Calculated properties

[r2SCAN+rVV10] cluster of 6 Ni atoms on freestanding single-layer MoS2 with one S vacancy per 16 top-layer S sites, lowest form found, unreacted with the surface (remark: this method missed its lab check; each separated part has a vacancy of its own; rests on an intact structure that is metastable against reacting with the surface): energy to detach one atom as an isolated adatom = -0.44 eV
[r2SCAN+rVV10] Al_6 cluster adsorbed on Co(0001), lowest form found, unreacted with the surface (remark: this method missed its lab check; a larger cell may hold a lower, longer shape; the program warned about an electronic state): energy to detach one atom as an isolated adatom = 0.49 eV